With r2SCAN+rVV10, we obtain for zircon ScVO4(100) surface a semilocal EA of 5.23 eV and a semi-local DFT ionization potential (IP) of 8.24 eV. Calculations on As4 Ga2 Si1 Zn1(110) surface in I-42m with r2SCAN+rVV10 yield a semilocal EA of 3.92 eV and a semi-local DFT ionization potential (IP) of 5.22 eV.